Within HSE06 on r²SCAN geometries, an O atom (bonded to 2 In and 1 Ga at 1.78 to 2.09 Å) in amorphous InGaZnO4 quenched at 270 K/ps (non-defective cell, melt-quench realization 7) (remark: such values missed their lab check; a learned potential made the glass) is found to have an oxygen-17 quadrupolar coupling C_Q of 5.94 MHz.